{"compound": "SnSi5", "space_group": "I-4m2", "system": "at 3 GPa", "method": "DFT (r2SCAN)", "atomic volume [A^3/atom]": 21.5}
{"compound": "Ta2V2WMo", "space_group": "P4mm", "method": "DFT (r2SCAN)", "atomic volume [A^3/atom]": 15.6}
{"compound": "Mg3Ta2NbN6", "space_group": "C2/m", "method": "DFT (PBEsol)", "ΔE_f [eV/atom]": -1.20}
{"compound": "half-Heusler DyPdBi", "method": "hybrid DFT (HSE06)", "remark": "not the ground state", "calculated energy gap [eV]": 0.00}
{"compound": "SbNO", "space_group": "Cc", "method": "DFT (r2SCAN)", "remark": "without LO-TO splitting", "maximum zone-center phonon frequency (no LO-TO splitting) [cm^-1]": 886}
{"compound": "In4P3As", "space_group": "R3m", "method": "DFT (PBEsol)", "atomic volume [A^3/atom]": 26.1}
{"compound": "Co3Ni2", "space_group": "C2/m", "method": "DFT (r2SCAN)", "density of states N(E) averaged over approximately E_F ± 0.2 eV [states/eV per atom]": 0.762, "spin polarisation near the Fermi level [%]": -65.61, "highest spin magnetic moment among all atomic sites [Bohr magnetons]": 1.968}
{"compound": "Mg3TaRh4", "space_group": "R-3m", "method": "PET-MAD-S 1.6 (machine-learned potential)", "ΔE_f [eV/atom]": -0.69}
{"compound": "HfNbN", "space_group": "Pmn21", "method": "hybrid DFT (HSE06)", "calculated energy gap [eV]": 0.00}
{"compound": "Zr2PtSi2", "space_group": "Immm", "method": "WC", "density of states N(E) averaged over approximately E_F ± 0.2 eV [states/eV per atom]": 0.560}
{"compound": "CsRb2InBr4", "space_group": "P2/m", "system": "+2.4% uniaxial strain along [010]", "method": "DFT (r2SCAN)", "unit-cell parameter a [angstrom]": 8.444, "unit-cell edge length b [angstrom]": 5.039, "c lattice constant [angstrom]": 8.482, "theoretical density [g/cm3]": 3.620, "⟨d_NN⟩ [angstrom]": 3.437, "smallest first-neighbour distance of rubidium [angstrom]": 3.396}
{"compound": "CaNiSn2Ge", "space_group": "I4mm", "method": "DFT (PBEsol)", "bulk modulus K [GPa]": 73}